Computed values

Calculations on Mg7Ag2 (space group P-3m1) with r2SCAN yield a nearest neighbours (Mg–Ag) of 2.79 Å and a nearest neighbours (Mg–Mg) of 2.96 Å.
With r²SCAN+rVV10, we obtain for La$_{3}$Cu$_{3}$Bi$_{4}$ (space group I$\bar{4}$3d) a nearest neighbours (Cu–Bi) of 2.79 Å and a nearest neighbours (La–Cu) of 3.07 Å.
Calculations on PbIn$_{2}$SnCl$_{6}$ (space group R3) with r²SCAN+rVV10 yield a nearest neighbours (Sn–Cl) of 2.67 Å, a nearest neighbours (Pb–Cl) of 2.78 Å and a nearest neighbours (In–Cl) of 3.00 Å.
With r²SCAN+U+rVV10, we obtain for Cu$_{2}$MnBr$_{8}$ (space group P$\bar{1}$) a nearest neighbours (Cu–Br) of 2.36 Å, a nearest neighbours (Br–Br) of 2.43 Å and a nearest neighbours (Mn–Br) of 2.63 Å.
With r2SCAN, we obtain for Ni2BeSi2 (space group P-3m1) a nearest neighbours (Ni–Si) of 2.26 Å and a nearest neighbours (Ni–Be) of 2.29 Å.
Calculations on Y$_{2}$FeB$_{10}$ (space group Pbam) with r2SCAN yield a nearest neighbours (B–B) of 1.66 Å, a nearest neighbours (Fe–B) of 2.06 Å and a nearest neighbours (Y–B) of 2.79 Å.
Calculations on TlCuF$_{4}$ (space group I4/mcm) with r2SCAN yield a nearest neighbours (Cu–F) of 1.90 Å and a nearest neighbours (Tl–F) of 2.45 Å.
With r2SCAN, we obtain for BaAg$_{2}$Al$_{6}$ (space group P4/mmm) a nearest neighbours (Ag–Al) of 2.68 Å, a nearest neighbours (Al–Al) of 2.76 Å and a nearest neighbours (Ba–Ag) of 3.60 Å.
Calculations on MgAg$_{2}$Ga (space group P4/mmm) with r2SCAN yield a nearest neighbours (Ag–Ga) of 2.86 Å and a nearest neighbours (Mg–Ag) of 2.86 Å.
Calculations on NaTlSn$_{2}$Se$_{4}$ (space group P2/m) with r²SCAN+rVV10 yield a nearest neighbours (Sn–Se) of 2.76 Å, a nearest neighbours (Na–Se) of 2.96 Å and a nearest neighbours (Tl–Se) of 3.14 Å.
Calculations on BaLaCu2O5 (space group P4/mmm) with r2SCAN yield a nearest neighbours (Cu–O) of 1.98 Å, a nearest neighbours (La–O) of 2.51 Å and a nearest neighbours (Ba–O) of 2.78 Å.
Calculations on YPt$_{4}$ZnAl$_{2}$ (space group R$\bar{3}$m) with r2SCAN yield a nearest neighbours (Pt–Zn) of 2.52 Å, a nearest neighbours (Pt–Al) of 2.53 Å and a nearest neighbours (Y–Pt) of 3.03 Å.
With r2SCAN, we obtain for MgAu2Al (space group Fm-3m) a nearest neighbours (Au–Al) of 2.79 Å and a nearest neighbours (Mg–Au) of 2.79 Å.
With r2SCAN, we obtain for LiBaInO3 (space group P21/m) a nearest neighbours (Li–O) of 1.90 Å, a nearest neighbours (In–O) of 2.14 Å and a nearest neighbours (Ba–O) of 2.72 Å.
Calculations on C2H4BrN3 (space group P21/c) with r²SCAN+rVV10 yield a nearest neighbours (H–N) of 1.03 Å, a nearest neighbours (C–H) of 1.08 Å, a nearest neighbours (C–N) of 1.31 Å and a nearest neighbours (H–Br) of 2.28 Å.
Calculations on Sc$_{5}$Re$_{24}$ (space group I$\bar{4}$3m) with r2SCAN yield a nearest neighbours (Re–Re) of 2.53 Å and a nearest neighbours (Sc–Re) of 2.77 Å.